DFT results

An Ag-for-Y substitution (Ag_{Y}) in yttrium aluminum garnet (Y3Al5O12) was studied in HSE06 (remark: less sure for a partly filled d or f shell; the host's gap may be too narrow), where its transition level ε(0/-1) measured from the VBM equals 1.50 eV, its transition level ε(0/-1) measured down from the CBM equals 4.79 eV, its transition level ε(-1/-2) measured from the VBM equals 2.78 eV and its transition level ε(-1/-2) measured down from the CBM equals 3.50 eV. Within DD-RSH-CAM, interstitial Pt (Pt_{i}) in orthorhombic silicon carbodiimide nitride (Si2CN4) (Aea2) (remark: a lower state may be missing; spin-orbit coupling matters here, and is left out; less sure for a partly filled d or f shell; a charge may not be stable; the carriers may be the host's own; this method missed its lab check) is found to have a transition level ε(+3/+2) measured from the VBM of 0.18 eV, a transition level ε(+3/+2) measured down from the CBM of 7.28 eV, a transition level ε(-2/-3) measured from the VBM of 6.65 eV, a transition level ε(-2/-3) measured down from the CBM of 0.81 eV, a transition level ε(-3/-4) measured from the VBM of 6.75 eV and a transition level ε(-3/-4) measured down from the CBM of 0.70 eV.